Relaxed structures from a DFT study of interstitial Li at the threading screw (c-type) dislocation in AlN (P63mc)

They can include metastable forms and reference structures, such as a clean host or a free molecule. Learned potentials proposed many of the starting structures, and made any amorphous part.

The defect in the dipole's cell (Al336LiN336, charge +1), relaxed in r2SCAN:
673
Lattice="17.0646 -18.8737 2.4891 20.2065 18.8737 -2.4891 0 0 9.9566" pbc="T T T"
N 26.652 11.678 -1.416
N 17.381 11.679 -1.325
N 15.853 14.341 -1.306
N 20.47 11.689 -1.203
N 23.562 11.693 -1.234
N 18.936 14.393 -1.098
Al 14.228 9.9 -1.021
N 22.027 14.399 -1.049
Al 26.675 9.879 -0.87
Al 15.794 7.228 -0.822
Al 17.352 9.885 -0.762
Al 15.802 12.543 -0.819
N 20.483 17.101 -0.799
Al 25.105 7.199 -0.739
Al 20.455 9.886 -0.65
Al 23.562 9.89 -0.687
Al 25.13 12.577 -0.674
Al 17.333 4.508 -0.553
Al 18.892 7.193 -0.643
Al 21.998 7.195 -0.616
Al 18.914 12.574 -0.619
Al 22.021 12.581 -0.572
Al 20.434 4.503 -0.46
Al 23.545 4.505 -0.51
Al 17.375 15.248 -0.508
Al 20.48 15.27 -0.389
Al 18.88 1.812 -0.227
Al 21.979 1.813 -0.216
N 4.925 4.512 -0.114
N 31.324 1.789 -0.002
Al 23.488 -0.879 0.123
Al 1.837 0.883 0.085
Al 4.92 0.884 0.085
Al 36.028 0.876 0.13
N 7.987 4.625 0.092
Al 14.106 -0.923 0.198
Al 7.954 0.929 0.246
Al 32.956 0.923 0.174
N 9.341 2.086 0.174
N 32.845 4.497 0.211
Al 26.521 -0.916 0.302
N 9.6 7.221 0.4
Al 15.762 -3.583 0.493
Al 25.055 -3.594 0.526
Al 6.465 3.601 0.476
N 11.157 9.909 0.545
N 11.07 -4.51 0.599
N 11.161 4.518 0.586
N 29.774 -4.445 0.682
Al 29.585 -1.642 0.685
Al 11.066 1.503 0.674
N 29.723 4.471 0.694
Al 12.665 -3.534 0.824
Al 7.983 6.358 0.804
N 12.709 7.219 0.76
Al 26.586 -6.354 0.896
Al 31.337 3.489 0.892
Al 9.453 3.782 0.88
N 28.192 7.179 0.889
N 14.258 9.914 0.881
Al 28.018 -3.792 0.954
N 12.87 1.97 1.035
N 26.638 9.871 1.03
N 7.989 -4.49 1.055
N 31.492 -1.902 1.12
N 26.598 4.503 1.144
N 14.275 4.563 1.097
N 15.811 7.22 1.079
N 17.361 9.904 1.136
N 15.814 12.605 1.076
Al 11.135 -6.292 1.179
N 9.576 -1.736 1.222
Li 31.024 0.196 1.194
Al 11.118 6.315 1.166
N 25.073 7.194 1.157
N 20.45 9.896 1.249
N 23.542 9.898 1.213
N 25.101 12.593 1.228
Al 9.577 -8.997 1.321
Al 29.74 -6.274 1.273
N 4.917 -4.479 1.346
N 28.12 1.794 1.295
N 17.333 4.479 1.346
Al 29.788 6.266 1.285
N 18.893 7.187 1.256
N 21.984 7.19 1.285
Al 12.672 9.008 1.319
N 18.915 12.604 1.279
N 22.007 12.601 1.327
N 20.424 4.48 1.44
N 23.516 4.491 1.392
N 17.374 15.307 1.385
Al 9.575 -3.618 1.508
N 6.447 -1.776 1.525
Al 28.227 8.975 1.47
Al 14.224 11.697 1.48
N 20.469 15.301 1.509
Al 8.026 -6.303 1.552
Al 31.353 -3.643 1.641
N 34.458 -1.777 1.629
N 15.755 1.751 1.581
N 24.984 1.806 1.575
Al 12.699 3.688 1.558
Al 28.188 3.655 1.612
Al 26.651 6.315 1.65
Al 14.231 6.351 1.576
Al 15.785 9.012 1.624
N 3.373 -1.772 1.666
N 18.857 1.772 1.673
N 21.944 1.78 1.685
Al 25.105 8.99 1.723
Al 26.662 11.648 1.667
Al 15.796 14.375 1.749
Al 17.325 6.301 1.816
Al 18.893 8.99 1.803
Al 22 8.993 1.838
Al 17.35 11.686 1.752
Al 23.564 11.684 1.845
Al 6.484 -3.61 1.915
Al 15.76 3.609 1.916
Al 20.433 6.298 1.917
Al 23.54 6.307 1.869
Al 20.458 11.684 1.874
N 17.29 -0.93 1.992
N 20.409 -0.921 1.986
N 23.511 -0.92 2.03
N 1.814 0.923 1.985
N 4.916 0.931 1.991
N 35.962 0.921 2.026
Al 25.075 3.636 1.977
Al 18.912 14.374 1.982
Al 22.022 14.375 2.029
Al 3.379 -3.602 2.075
N 14.084 -0.978 2.118
N 7.957 0.943 2.111
N 32.76 0.895 2.131
Al 18.865 3.604 2.079
Al 21.969 3.61 2.097
Al 7.899 -0.885 2.22
N 26.561 -0.899 2.172
Al 10.681 -0.714 2.204
Al 14.123 0.947 2.189
N 18.882 -14.373 2.324
N 18.864 -3.612 2.26
N 21.979 -3.609 2.282
Al 32.884 -0.992 2.281
Al 4.915 -0.91 2.333
N 29.535 -0.928 2.348
Al 17.296 0.91 2.339
Al 26.382 0.916 2.303
Al 20.475 17.065 2.276
N 15.765 -14.369 2.416
N 20.427 -6.293 2.439
N 15.747 -3.621 2.388
N 25.096 -3.608 2.434
Al 1.829 -0.91 2.373
Al 36.002 -0.917 2.374
Al 28.961 0.699 2.414
Al 20.397 0.912 2.375
Al 23.463 0.92 2.372
N 10.983 1.004 2.438
N 6.481 3.626 2.381
N 17.321 -11.688 2.509
N 20.432 -11.676 2.48
N 18.874 -8.989 2.517
N 17.315 -6.303 2.49
N 23.543 -6.295 2.539
N 23.527 -11.639 2.602
N 15.766 -9.008 2.629
N 21.982 -8.973 2.551
N 14.202 -11.685 2.689
N 25.1 -8.985 2.735
N 14.207 -6.346 2.689
N 12.637 -3.686 2.729
Al 15.731 -1.771 2.727
Al 18.853 -1.783 2.667
Al 21.957 -1.781 2.69
Al 3.37 1.784 2.669
N 9.557 3.705 2.738
N 8.028 6.336 2.704
Al 20.436 -15.292 2.849
N 26.646 -6.31 2.796
N 28.177 -3.677 2.814
Al 25.044 -1.776 2.82
Al 34.393 1.749 2.775
Al 6.448 1.789 2.77
N 31.275 3.639 2.806
Al 17.338 -15.291 2.867
N 12.643 -9.002 2.885
Al 20.419 -4.478 2.915
Al 14.242 -15.282 3.036
Al 18.884 -12.595 3.027
N 11.079 -11.693 2.997
Al 17.321 -4.482 2.966
Al 23.522 -4.478 3.003
Al 9.497 1.859 3.039
Al 4.916 4.489 2.962
Al 15.783 -12.593 3.129
Al 21.976 -12.583 3.076
Al 17.336 -9.899 3.141
Al 20.428 -9.885 3.105
Al 18.878 -7.185 3.069
Al 21.972 -7.174 3.098
N 11.087 -6.311 3.079
Al 28.142 -1.845 3.117
N 11.16 6.29 3.066
Al 23.514 -9.865 3.222
N 9.538 -9 3.219
Al 15.789 -7.211 3.191
N 29.784 -6.253 3.174
Al 14.24 -4.545 3.175
Al 7.982 4.531 3.224
Al 32.884 4.507 3.248
N 29.735 6.286 3.189
N 12.711 8.987 3.22
Al 14.232 -9.898 3.323
Al 25.066 -7.191 3.283
Al 26.592 -4.51 3.303
Al 12.725 -1.965 3.318
Al 12.676 -12.596 3.377
N 9.432 -3.727 3.378
Al 31.28 1.93 3.409
N 28.195 8.983 3.37
N 14.268 11.69 3.378
Al 26.634 -9.866 3.474
Al 12.681 -7.211 3.476
N 7.964 -6.334 3.452
N 31.329 -3.507 3.542
N 12.665 3.528 3.455
N 28.051 3.745 3.482
N 14.246 6.281 3.471
N 26.598 6.345 3.549
Al 9.567 7.204 3.471
N 15.808 8.987 3.522
Al 11.126 -9.906 3.623
Al 28.188 -7.173 3.586
N 25.08 9 3.623
Al 11.125 9.901 3.625
N 17.377 11.682 3.647
N 26.643 11.666 3.568
N 15.855 14.383 3.632
Al 11.105 -4.522 3.665
Al 11.074 4.507 3.684
N 17.342 6.274 3.714
N 18.907 8.979 3.702
N 21.998 8.987 3.739
N 23.557 11.7 3.744
Al 9.572 -7.216 3.838
Al 29.715 -4.478 3.775
N 6.441 -3.577 3.825
N 10.97 -1.369 3.801
N 15.777 3.566 3.806
Al 29.739 4.508 3.768
N 20.438 6.277 3.817
N 23.527 6.285 3.771
Al 12.661 7.201 3.85
N 20.467 11.691 3.774
N 29.527 1.37 3.915
N 25.056 3.589 3.888
N 18.933 14.393 3.882
N 22.028 14.402 3.929
N 3.355 -3.573 3.974
N 18.873 3.576 3.977
N 21.967 3.577 3.997
Al 28.216 7.201 3.958
Al 14.226 9.892 3.961
N 7.917 -0.865 4.067
N 14.112 0.865 4.102
N 26.514 0.897 4.141
Al 26.666 9.875 4.112
Al 15.803 12.566 4.14
Al 7.978 -4.598 4.171
Al 9.296 -2.058 4.201
N 4.898 -0.875 4.232
N 32.833 -0.874 4.189
N 17.294 0.876 4.231
Al 14.19 4.492 4.151
Al 15.771 7.196 4.156
Al 25.08 7.229 4.243
Al 17.342 9.881 4.212
N 20.499 17.101 4.176
N 1.815 -0.879 4.271
N 35.983 -0.878 4.266
N 20.406 0.881 4.273
N 23.49 0.883 4.27
Al 12.437 1.763 4.255
Al 27.865 2.108 4.344
Al 26.585 4.617 4.256
Al 18.879 7.19 4.332
Al 20.448 9.887 4.327
Al 23.553 9.9 4.292
Al 25.129 12.581 4.305
Al 4.917 -4.505 4.425
Al 31.275 -1.835 4.448
Al 17.302 4.497 4.422
Al 21.985 7.199 4.364
Al 18.911 12.573 4.358
Al 22.018 12.584 4.406
Al 20.416 4.502 4.518
Al 23.517 4.513 4.472
Al 17.376 15.254 4.472
N 15.799 -1.827 4.622
N 18.884 -1.812 4.566
N 21.998 -1.807 4.589
N 3.396 1.811 4.569
Al 15.692 1.804 4.6
Al 20.483 15.271 4.587
N 20.435 -15.261 4.749
Al 6.449 -1.808 4.663
N 25.139 -1.801 4.721
Al 34.418 -1.815 4.679
N 6.532 1.813 4.671
Al 18.842 1.81 4.744
Al 25.019 1.828 4.726
N 34.455 1.817 4.67
N 17.32 -15.264 4.766
N 20.439 -4.497 4.816
Al 3.369 -1.809 4.751
Al 21.946 1.815 4.773
N 14.195 -15.277 4.929
N 18.881 -12.579 4.927
N 17.328 -4.511 4.865
N 23.565 -4.493 4.907
N 9.714 1.863 4.897
N 4.947 4.502 4.864
N 15.763 -12.585 5.029
N 21.991 -12.567 4.976
N 17.33 -9.901 5.04
N 20.438 -9.882 5.005
N 18.884 -7.196 4.969
N 21.996 -7.182 4.999
N 28.333 -1.833 4.972
N 23.545 -9.868 5.121
N 15.788 -7.236 5.09
N 14.266 -4.623 5.07
Al 17.337 -0.883 5.064
Al 20.43 -0.883 5.064
Al 23.542 -0.878 5.11
Al 1.842 0.885 5.06
Al 4.953 0.882 5.074
Al 36.018 0.885 5.092
N 8.064 4.522 5.114
N 32.897 4.591 5.147
Al 17.33 -17.091 5.173
N 14.21 -9.892 5.222
N 25.111 -7.192 5.179
N 26.688 -4.504 5.189
N 12.913 -2.083 5.152
Al 14.3 -0.927 5.224
Al 26.739 -0.925 5.243
Al 8.144 0.924 5.175
N 31.529 2.033 5.225
N 12.649 -12.564 5.27
Al 18.883 -3.58 5.339
Al 32.966 0.939 5.301
Al 18.884 -14.395 5.402
N 26.672 -9.874 5.373
N 12.651 -7.218 5.378
Al 21.986 -3.578 5.359
N 9.613 7.206 5.369
Al 15.778 -14.404 5.494
N 11.093 -9.903 5.524
N 28.242 -7.184 5.485
Al 20.431 -6.277 5.518
Al 15.788 -3.599 5.454
Al 25.094 -3.576 5.529
Al 6.488 3.583 5.47
N 11.159 9.897 5.525
Al 17.336 -11.701 5.587
Al 20.431 -11.686 5.558
Al 18.883 -8.988 5.594
Al 21.977 -8.973 5.632
Al 17.338 -6.29 5.564
Al 23.534 -6.275 5.62
N 11.092 -4.514 5.564
N 11.18 4.511 5.577
Al 23.517 -11.665 5.689
Al 15.796 -9.011 5.709
N 9.543 -7.211 5.738
N 29.827 -4.483 5.668
Al 11.187 -1.502 5.652
N 29.725 4.483 5.669
N 12.705 7.202 5.746
Al 14.234 -11.689 5.761
Al 25.081 -8.981 5.814
Al 14.268 -6.356 5.782
Al 29.79 1.482 5.753
Al 9.586 3.534 5.801
Al 8.022 6.3 5.775
Al 26.639 -6.288 5.865
Al 12.8 -3.78 5.858
Al 28.208 -3.525 5.872
Al 31.438 3.744 5.946
N 28.187 7.198 5.86
N 14.261 9.893 5.86
Al 12.681 -9.006 5.962
N 9.381 -1.967 6.013
N 14.262 4.491 6.033
N 26.648 9.895 6.012
N 15.854 12.543 6.039
Al 11.127 -11.692 6.082
Al 11.134 -6.311 6.144
N 7.976 -4.557 6.075
N 27.985 1.958 6.145
N 15.806 7.195 6.052
N 25.072 7.213 6.142
N 17.37 9.876 6.111
N 12.676 1.737 6.199
N 26.593 4.556 6.16
Al 11.115 6.292 6.156
N 18.897 7.179 6.233
N 20.456 9.891 6.228
N 23.545 9.905 6.192
N 25.114 12.605 6.204
Al 9.579 -9 6.297
Al 29.741 -6.273 6.267
N 4.916 -4.472 6.324
N 31.389 -1.76 6.329
N 17.335 4.48 6.325
Al 29.777 6.292 6.258
N 21.989 7.187 6.264
Al 12.674 8.995 6.298
N 18.927 12.59 6.259
N 22.016 12.602 6.306
N 20.433 4.476 6.419
N 23.527 4.478 6.371
Al 28.232 8.991 6.45
Al 14.24 11.677 6.445
N 17.403 15.285 6.378
Al 9.553 -3.685 6.536
N 15.805 1.778 6.504
Al 12.677 3.619 6.486
Al 14.225 6.304 6.53
N 20.489 15.298 6.486
Al 8.02 -6.345 6.554
Al 31.337 -3.651 6.607
N 34.494 -1.783 6.573
N 6.495 -1.747 6.559
N 18.879 1.774 6.645
N 25.081 1.754 6.617
Al 28.165 3.689 6.641
Al 15.786 8.992 6.597
Al 26.686 11.684 6.645
N 3.39 -1.768 6.651
N 21.978 1.772 6.671
Al 26.649 6.349 6.65
Al 25.11 9.007 6.706
Al 17.371 11.651 6.73
Al 15.865 14.275 6.746
Al 17.328 6.298 6.794
Al 23.547 6.301 6.847
Al 18.901 8.979 6.781
Al 22.007 8.991 6.817
Al 23.576 11.691 6.823
Al 6.491 -3.605 6.894
Al 15.767 3.612 6.893
Al 20.439 6.293 6.896
Al 20.47 11.678 6.853
N 17.337 -0.929 6.97
N 20.437 -0.923 6.964
N 23.555 -0.929 7.004
N 1.846 0.924 6.96
N 4.962 0.932 6.968
N 36.023 0.928 6.994
Al 25.092 3.615 6.96
Al 18.941 14.36 6.959
Al 22.041 14.375 7.007
N 17.347 -17.061 7.069
Al 3.383 -3.6 7.057
N 14.296 -0.941 7.089
N 8.168 0.98 7.095
Al 18.874 3.604 7.054
Al 21.981 3.604 7.08
N 18.88 -3.612 7.24
N 26.756 -0.977 7.159
Al 8.129 -0.945 7.167
Al 11.571 0.715 7.182
Al 14.353 0.887 7.198
Al 26.697 0.941 7.235
N 32.98 0.939 7.165
N 18.891 -14.376 7.303
N 21.993 -3.612 7.259
Al 4.954 -0.908 7.316
Al 33.046 -0.889 7.271
Al 36.036 -0.909 7.348
Al 30.212 -0.754 7.252
Al 17.337 0.912 7.312
Al 20.513 17.06 7.258
N 15.775 -14.37 7.392
N 20.434 -6.297 7.418
N 15.771 -3.624 7.36
N 25.11 -3.615 7.424
N 11.27 -1.003 7.417
Al 1.848 -0.909 7.351
Al 20.424 0.911 7.352
Al 23.527 0.91 7.352
N 6.503 3.622 7.365
N 17.328 -11.687 7.486
N 20.441 -11.682 7.459
N 18.88 -8.992 7.495
N 21.99 -8.984 7.531
N 17.325 -6.305 7.466
N 23.549 -6.298 7.519
N 29.938 0.959 7.485
N 23.55 -11.673 7.585
N 15.774 -8.999 7.609
Al 18.881 -1.783 7.649
Al 3.401 1.785 7.643
N 14.221 -11.658 7.661
N 25.104 -8.998 7.71
N 14.223 -6.333 7.683
N 12.696 -3.702 7.716
Al 15.804 -1.788 7.749
Al 21.982 -1.783 7.664
Al 6.522 1.772 7.704
N 9.614 3.687 7.706
N 8.041 6.345 7.667
Al 17.345 -15.292 7.846
Al 20.448 -15.294 7.826
N 26.658 -6.337 7.754
N 28.226 -3.687 7.769
Al 25.099 -1.769 7.762
Al 34.512 1.799 7.772
N 31.335 3.67 7.808
N 12.647 -8.993 7.863
Al 17.335 -4.488 7.941
Al 20.43 -4.481 7.893
Al 4.928 4.481 7.944
Al 14.242 -15.273 7.993
Al 18.89 -12.596 8.006
N 11.086 -11.679 7.986
Al 18.884 -7.188 8.047
N 11.092 -6.286 8.045
Al 23.528 -4.48 7.987
Al 12.755 -1.857 8.018
Al 15.789 -12.589 8.103
Al 21.987 -12.594 8.057
Al 17.34 -9.898 8.12
Al 20.433 -9.89 8.083
Al 21.978 -7.181 8.077
Al 31.411 1.824 8.099
N 11.164 6.311 8.057
Al 23.525 -9.886 8.197
N 9.541 -8.98 8.198
Al 15.8 -7.206 8.178
N 29.786 -6.283 8.171
Al 14.27 -4.529 8.202
Al 26.615 -4.54 8.221
Al 8.011 4.544 8.152
N 29.736 6.265 8.158
N 12.713 8.999 8.197
Al 14.241 -9.881 8.303
Al 25.072 -7.203 8.25
Al 28.099 -1.963 8.332
Al 9.527 1.966 8.296
Al 32.92 4.509 8.276
N 28.198 8.971 8.35
N 14.266 11.696 8.347
Al 12.709 -12.543 8.363
Al 12.684 -7.199 8.45
N 8.005 -6.276 8.449
N 9.586 -3.525 8.433
N 12.819 3.728 8.356
N 14.286 6.336 8.431
Al 26.636 -9.881 8.45
N 31.465 -3.729 8.467
N 28.19 3.539 8.536
N 26.638 6.283 8.544
Al 9.568 7.207 8.454
N 15.817 9.006 8.498
Al 11.127 -9.89 8.605
Al 28.186 -7.186 8.57
Al 11.146 4.522 8.643
N 25.096 8.985 8.602
Al 11.123 9.897 8.603
Al 11.178 -4.504 8.662
Al 29.767 -4.495 8.734
N 17.355 6.284 8.696
N 23.541 6.277 8.745
N 18.913 8.98 8.682
N 22.005 8.984 8.717
Al 9.59 -7.195 8.829
N 6.474 -3.562 8.785
N 29.896 -1.424 8.843
N 11.283 1.37 8.779
N 15.81 3.579 8.803
Al 29.812 4.487 8.76
N 20.448 6.277 8.795
Al 12.678 7.216 8.816
N 25.082 3.574 8.851
Al 28.231 7.186 8.948
N 3.377 -3.573 8.955
N 14.334 0.867 9.046
N 18.895 3.577 8.953
N 21.986 3.577 8.977
Al 8.062 -4.488 9.129
N 8.141 -0.863 9.081
N 33.019 -0.88 9.12
Al 14.273 4.6 9.15
Al 9.816 -1.761 9.233
N 1.848 -0.88 9.249
N 4.959 -0.874 9.208
N 36.035 -0.88 9.246
N 17.352 0.877 9.211
N 20.432 0.881 9.25
N 23.531 0.878 9.243
N 26.681 0.859 9.151
Al 12.955 2.06 9.179
Al 26.658 4.51 9.22
Al 31.61 -2.045 9.26
Al 4.95 -4.493 9.4
Al 28.264 1.815 9.354
N 18.852 -1.81 9.549
N 3.376 1.814 9.542
Al 6.561 -1.802 9.578
N 21.959 -1.811 9.563
N 6.457 1.829 9.6
Al 15.802 1.81 9.642
Al 25.103 1.817 9.632
N 17.336 -15.26 9.747
N 20.449 -15.261 9.726
Al 3.411 -1.808 9.721
N 15.718 -1.812 9.65
N 25.032 -1.819 9.655
Al 34.502 -1.832 9.688
N 34.48 1.835 9.671
N 17.301 -4.502 9.844
N 20.419 -4.498 9.794
N 14.224 -15.247 9.895
N 18.884 -12.575 9.905
N 18.871 -7.192 9.949
N 23.527 -4.507 9.886
N 12.536 -1.862 9.876
N 15.77 -12.57 10.004
N 21.994 -12.574 9.956
N 17.323 -9.889 10.02
N 20.433 -9.883 9.984
N 21.981 -7.188 9.976
Al 20.404 -0.882 10.042
N 23.536 -9.879 10.095
N 15.762 -7.204 10.075
N 25.078 -7.231 10.15
N 26.577 -4.632 10.116
N 14.185 -4.522 10.093
Al 17.297 -0.88 10.053
Al 17.369 -17.088 10.151
N 14.207 -9.884 10.202
N 27.869 -2.113 10.152
N 12.664 -12.563 10.263
N 12.636 -7.207 10.347
Al 18.863 -3.579 10.317
Al 21.963 -3.579 10.338
Al 18.896 -14.391 10.381
N 26.668 -9.876 10.353
Al 15.796 -14.384 10.469
Al 20.433 -11.687 10.536
N 11.091 -9.901 10.503
N 28.225 -7.186 10.475
Al 17.325 -6.282 10.547
Al 20.421 -6.277 10.496
Al 17.339 -11.69 10.565
Al 18.88 -8.984 10.573
Al 21.972 -8.977 10.608
Al 23.518 -6.286 10.593
Al 14.243 -11.68 10.748
Al 23.52 -11.671 10.659
Al 15.786 -8.992 10.689
N 9.545 -7.203 10.725
Al 25.066 -9.001 10.791
Al 14.226 -6.301 10.754
Al 12.677 -8.995 10.941
Al 11.127 -11.694 11.056
N 17.346 -17.061 12.052
